Computed values

P substituting for C in 4H-SiC (4H, q = +1, point group C3v) was studied in PBEsol at r2SCAN's lattice, where its mean distance from P to 4 Si neighbours (for the defect's P) equals 2.150 Å.